{"formula": "CoPtNi₂", "sg": "Pmmm, no. 47", "xc": "MACE-MPA-0 (machine-learned potential)", "polycrystalline shear modulus in the Voigt-Reuss-Hill approximation [GPa]": 89.54, "E_Hill [GPa]": 234.9, "Voigt-Reuss-Hill Poisson ratio ν_VRH": 0.312, "longitudinal sound velocity vl (polycrystalline) [km s⁻¹]": 5.112, "polycrystalline shear wave velocity [km s⁻¹]": 2.674, "Debye temperature from elastic constants [K]": 385.6}